Q: What does PBEsol+D3 give for monoclinic CaClI in C2/m (-1.5% uniaxial strain along [001]) (remark: without LO-TO splitting)?
A: The highest optical phonon frequency at Γ is 250 cm^-1.

Q: What does SevenNet-l3i5 (machine-learned potential) give for orthorhombic La-Pt-Zn-Ag compound La2Pt4ZnAg3 in C222 (+1% biaxial strain in the (100) plane) (remark: without LO-TO splitting)?
A: The highest optical phonon frequency at Γ is 169 cm^-1.

Q: What does DFT (r2SCAN) give for trigonal strontium titanium zirconium oxide (Sr3Ti2ZrO9) in P-3m1 (+1.2% biaxial strain in the (0001) plane) (remark: without LO-TO splitting)?
A: The highest optical phonon frequency at Γ is 832 cm^-1.

Task: estimate the hybrid DFT (HSE06) result for FePtNi2 in P4/mmm (remark: without LO-TO splitting).
Answer: highest optical phonon frequency at Γ 259 cm^-1

Task: estimate the BEEF-vdW result for trigonal indium gallium selenide (InGaSe2) in P3m1 (remark: without LO-TO splitting).
Answer: highest optical phonon frequency at Γ 254 cm^-1

Q: What does DFT-PBEsol give for orthorhombic Mg-Ru-Ga compound MgRuGa in Pmmm (+2.4% biaxial strain in the (100) plane) (remark: without LO-TO splitting)?
A: The highest optical phonon frequency at Γ is 298 cm^-1.

Task: estimate the PET-OMat-S (machine-learned potential) result for tetragonal molybdenum tin sulfide (MoSnS4) in I-4 (remark: without LO-TO splitting).
Answer: highest optical phonon frequency at Γ 426 cm^-1

Q: What does hybrid DFT (HSE06) give for TiRuAl2 in F-43m (remark: without LO-TO splitting)?
A: The highest optical phonon frequency at Γ is 388 cm^-1.

Task: estimate the DFT (r2SCAN) result for trigonal TiMo3Si2C6 in P3m1 (-1.5% uniaxial strain along [0001]) (remark: without LO-TO splitting).
Answer: highest optical phonon frequency at Γ 785 cm^-1

Task: estimate the HISS result for cubic lead selenide (PbSe2) in Pa-3 (remark: without LO-TO splitting).
Answer: highest optical phonon frequency at Γ 293 cm^-1

Task: estimate the HSE06+D3(BJ) result for rhombohedral Al4TeSeS2 in R3m (at 4 GPa) (remark: without LO-TO splitting).
Answer: highest optical phonon frequency at Γ 510 cm^-1

Q: What does DFT (r2SCAN) give for tetragonal Ag2CuSbS4 in I-42m (remark: without LO-TO splitting)?
A: The highest optical phonon frequency at Γ is 327 cm^-1.